Simulation summary

orthorhombic F₃Li₇O₆V₂ (Cmcm) | r2SCAN+U (remark: the magnetic order is undecided) | largest atom-resolved magnetic moment: 0.74 μB | μ_0M: 0.13 T | E(lowest non-FM order) − E(FM): -1 meV per magnetic atom